Simulation summary

Calculations on a metal with a share of the trapped electrons at interstitial H (charge -1; with two electrons trapped on metals) in amorphous phase of In-Ga-Zn-O with 1:2:1 cation stoichiometry with r2SCAN ΔSCF (remark: not checked against measurements; a learned potential made the glass; some sites may ionize in a larger cell; some sites include a lasting rearrangement of the glass; most sites are probably less stable than at charge +1) yield a site-to-site variation (1σ) in the Zn 2p core-level shift across the 10 sites where the atom in question is Zn of 0.30 eV.

Calculations on a metal with a share of the trapped electrons at interstitial H (charge -1; with two electrons trapped on metals) in amorphous phase of In-Ga-Zn-O with 1:1:4 cation stoichiometry with HSE06 ΔSCF on r2SCAN geometries (remark: not checked against measurements; a learned potential made the glass; most sites may ionize in a larger cell; most sites include a lasting rearrangement of the glass; most sites are probably less stable than at charge +1) yield a site-to-site variation (1σ) in the Zn 2p core-level shift across the 15 sites where the atom in question is Zn of 0.28 eV.

With r2SCAN ΔSCF, we obtain for the metal atom (of those within 4 Å) whose 1s level changes most at an O vacancy (charge +2) in amorphous phase of In-Ga-Zn-O with 5:1:6 cation stoichiometry (remark: not checked against measurements; a learned potential made the glass; some sites include a lasting rearrangement of the glass) a site-to-site variation (1σ) in the Zn 2p core-level shift across the 14 sites where the atom in question is Zn of 0.36 eV.